Calculations on a vacancy of Hf in monoclinic HfO2 in P21/c (charge +1, spin 1/2, about C1 symmetry, nucleus: Hf with 7 O at 2.02 to 2.24 Å, 4.22 Å from the atom with the most spin) with HSE06 (remark: a lower, rearranged state exists; the state is in doubt; the isotropic part lacks core polarization) yield an isotropic component of the ¹⁷⁷Hf hyperfine tensor of 32.2 MHz and a dipolar ¹⁷⁷Hf hyperfine coupling constant T (A∥ = a$_{iso}$ + 2T) of 4.87 MHz.